In the lab, bulk Cu2O (Pn-3m) shows a band gap of 2.16 eV. Calculations on a cuprite Cu₂O(111) slab (7.3 Å film) with HSE03 (remark: doubtful: the step to a band edge, which was taken from another method's bands, may not hold here) yield a calculated band gap of 1.66 eV.